Computed values

When ZrMo<sub>3</sub>S<sub>7</sub>Cl in P1 (close pair) is calculated with GFN1-xTB (tight binding) (remark: doubtful: it relaxed to a cell whose proportions differ from the given one's by over 8%), the DOS within ~0.4 eV of E<sub>F</sub> is 0.275 states/eV per atom and the E<sub>int</sub> of the pair (< 0 for attraction) is 0.536 eV.

We ran GGA-PBEsol on Ta<sub>3</sub>NbNi<sub>2</sub>Si<sub>4</sub> in Cm and found that its DOS within ~0.4 eV of E<sub>F</sub> is 0.306 states/eV per atom, its isotropic shear modulus μ (Hill approximation) is 137.9 GPa, its aggregate Young's modulus Y (VRH) is 344.0 GPa, its maximum zone-centre phonon frequency ω<sub>max</sub> of the modelled cell is 508.4 cm-1, its enthalpy of mixing ΔH<sub>mix</sub> from the Immm end members Nb<sub>2</sub>NiSi<sub>2</sub> and Ta<sub>2</sub>NiSi<sub>2</sub> is -1.291 meV per atom and its Poisson's ratio from the Hill-averaged bulk and shear moduli is 0.247.

When Pt<sub>5</sub>PdSe<sub>12</sub> in C2/m is calculated with r2SCAN+D3(BJ) (remark: doubtful: the average over energy may be far from the value at the Fermi level itself, and can even change the other way), the DOS within ~0.4 eV of E<sub>F</sub> is 0.190 states/eV per atom.

When Ag<sub>2</sub>CuAl<sub>9</sub> in P-3 is calculated with HSE12s, the DOS within ~0.4 eV of E<sub>F</sub> is 0.303 states/eV per atom.

We ran HISS on PdNiIn<sub>4</sub> in Fmmm and found that its DOS within ~0.4 eV of E<sub>F</sub> is 0.325 states/eV per atom.

We ran GGA-PBEsol on a substitutional nitrogen impurity at the carbon site (N<sub>C</sub>) in MgZr<sub>3</sub>C<sub>2</sub> in P6<sub>3</sub>/mmc (1 in 12) and found that its DOS within ~0.4 eV of E<sub>F</sub> is 0.559 states/eV per atom.

We ran HSE on a neutral ruthenium monovacancy (V<sub>Ru</sub>) in Ru<sub>2</sub>RhAl<sub>3</sub> in P-3m1 (36-atom cell) and found that its DOS within ~0.4 eV of E<sub>F</sub> is 0.256 states/eV per atom.

When a neutral silicon monovacancy (v<sub>Si</sub>) in TaVSi<sub>2</sub>As<sub>2</sub> in P4mm (24-atom cell) is calculated with HSE, the DOS within ~0.4 eV of E<sub>F</sub> is 0.271 states/eV per atom.

We ran r²SCAN on a substitutional rhodium impurity at the silicon site (Rh<sub>Si</sub>) in L12 trinickel silicide (1 in 8) and found that its DOS within ~0.4 eV of E<sub>F</sub> is 0.895 states/eV per atom.

When a substitutional molybdenum impurity at the tungsten site (Mo<sub>W</sub>) in TaWV<sub>2</sub>C<sub>4</sub> in P2/m (1 in 4) is calculated with OFR2, the DOS within ~0.4 eV of E<sub>F</sub> is 0.492 states/eV per atom.

When Y<sub>2</sub>PtNi<sub>3</sub>Si<sub>4</sub> in P-4m2 is calculated with r²SCAN, the DOS within ~0.4 eV of E<sub>F</sub> is 0.442 states/eV per atom.

When Ti3NbGe5Si3 in P2 is calculated with HSE, the DOS within ~0.4 eV of E<sub>F</sub> is 0.234 states/eV per atom.

We ran HSE06+D3(BJ) on PtNiS<sub>4</sub> in P-1 and found that its DOS within ~0.4 eV of E<sub>F</sub> is 0.198 states/eV per atom.

We ran r2SCAN+rVV10 on a substitutional gold impurity at the cobalt site (Au<sub>Co</sub>) in VIrCoGa in F-43m (1 in 8) and found that its DOS within ~0.4 eV of E<sub>F</sub> is 0.484 states/eV per atom, its degree of spin polarisation around E<sub>F</sub> is 61.94 %, its net spin magnetisation per cell is 17.59 μ_B and its maximum local spin moment is 1.698 μ_B.

When neutral V_Al (site 1 of 6) in TiNbW2Al12 in Pmmm, No. 47 (supercell of 32 atoms) is calculated with MS-B86bl, the DOS within ~0.4 eV of E<sub>F</sub> is 0.231 states/eV per atom.

When a substitutional aluminum impurity at the nickel site (Al<sub>Ni</sub>) in Ti<sub>3</sub>Ni in Imm2 (11.1% Al) is calculated with r2SCAN+rVV10, the DOS within ~0.4 eV of E<sub>F</sub> is 1.075 states/eV per atom.

We ran GGA-PBEsol on Mg2Ir2Si in C2/m and found that its DOS within ~0.4 eV of E<sub>F</sub> is 0.419 states/eV per atom.

We ran optB88-vdW on TiRu<sub>4</sub>NiAl<sub>2</sub> in R-3m and found that its DOS within ~0.4 eV of E<sub>F</sub> is 0.684 states/eV per atom.

We ran GGA-PBEsol on substitutional ruthenium (Ru<sub>Nb</sub>) in niobium (1 in 32) and found that its DOS within ~0.4 eV of E<sub>F</sub> is 1.305 states/eV per atom.

We ran N12 on a neutral Ag interstitial in NiAuAgIn2 in P3m1 (30-atom cell) and found that its DOS within ~0.4 eV of E<sub>F</sub> is 0.484 states/eV per atom.

When Mn<sub>2</sub>In<sub>3</sub> in P4/m is calculated with GGA-PBEsol (remark: not the ground state), the DOS within ~0.4 eV of E<sub>F</sub> is 0.618 states/eV per atom, the degree of spin polarisation around E<sub>F</sub> is -28.95 % and the maximum local spin moment is 3.223 μ_B.

When Pt substituting for Ru (site 1 of 3) in Ru7B3 in P63mc (1 in 28) is calculated with MS-PBEl, the DOS within ~0.4 eV of E<sub>F</sub> is 0.821 states/eV per atom.

We ran r²SCAN on CaTi<sub>3</sub>Bi<sub>4</sub> in Fmmm and found that its DOS within ~0.4 eV of E<sub>F</sub> is 0.454 states/eV per atom.

We ran HSE on a substitutional gallium impurity at the thallium site (Ga<sub>Tl</sub>) in AgCuTl<sub>2</sub>Cl<sub>6</sub> in I4/mmm (1 in 8) and found that its DOS within ~0.4 eV of E<sub>F</sub> is 0.205 states/eV per atom.